Simulation summary

| Compound | Functional | Remark | Result |
|---|---|---|---|
| amorphous Fe71B14Cr10Co5 | r2SCAN | a learned potential made the glass | dens. 7.386 g/cm^3; mean coordination 12.42; mean bond length ⟨d⟩ 2.519 Å; formation energy 0.112 eV atom⁻¹ |
| amorphous (SnO₂)₀.₆₁₅(Ga₂O₃)₀.₁₈₃(WO₃)₀.₂₀₁ | r2SCAN+rVV10 | a learned potential made the glass | mass density ρm 6.36 g/cm^3 |
| amorphous In40Ga26Sn23Zn11 oxide | r2SCAN+rVV10 | a learned potential made the glass | mass density ρm 6.36 g/cm^3 |
| amorphous Si₀.₇₆Zr₀.₂₄O₀.₄₈N₁.₀₁ | r2SCAN+rVV10 | a learned potential made the glass | dens. 3.617 g/cm^3; Young's modulus E 168.925 GPa; mean cation coordination number 4.447; mean bond length ⟨d⟩ 1.860 Å; formation energy -1.756 eV atom⁻¹ |
| amorphous (Nb₂O₅)₀.₇₂₉(Ta₂O₅)₀.₁₄(TiO₂)₀.₁₃₁ | r2SCAN+rVV10 | a learned potential made the glass | mass density ρm 4.71 g/cm^3 |
| W₆₃Ir₃₇ glass (at.%) | r2SCAN | a learned potential made the glass; some cells are partly ordered | mass density ρm 19.6 g/cm^3 |
| amorphous (SnO₂)₀.₆₉₉(In₂O₃)₀.₀₉₃(SiO₂)₀.₁₀₉(WO₃)₀.₀₉₈ | r2SCAN+rVV10 | a learned potential made the glass | mass density ρm 6.33 g/cm^3 |
| amorphous (ZnO)₀.₈₈₉(Al₂O₃)₀.₀₈₃(In₂O₃)₀.₀₂₈ | r2SCAN+rVV10 | a learned potential made the glass | mass density ρm 5.22 g/cm^3 |
| amorphous (HfO₂)₀.₇₁₈(Ta₂O₅)₀.₂₈₂ | r2SCAN+rVV10 | a learned potential made the glass | dens. 8.395 g/cm^3; Young's modulus E 108.473 GPa; mean cation coordination number 5.984; mean bond length ⟨d⟩ 2.043 Å; formation energy -3.381 eV atom⁻¹ |
| amorphous Ge₂₈As₂₅Se₂₆S₂₁ (at.%) | r2SCAN+rVV10 | a learned potential made the glass | dens. 4.125 g/cm^3; Young's modulus E 26.495 GPa; mean coordination 2.793; mean bond length ⟨d⟩ 2.385 Å; formation energy -0.122 eV atom⁻¹ |
| Co₇₄Zr₁₄Fe₁₂ glass (at.%) | r2SCAN | a learned potential made the glass; some cells are partly ordered | mass density ρm 8.34 g/cm^3 |
| amorphous Ga₁₇In₆Te₇₇ (at.%) | r2SCAN+rVV10 | a learned potential made the glass | dens. 5.595 g/cm^3; Young's modulus E 23.115 GPa; mean coordination 2.837; mean bond length ⟨d⟩ 2.761 Å; formation energy -0.128 eV atom⁻¹ |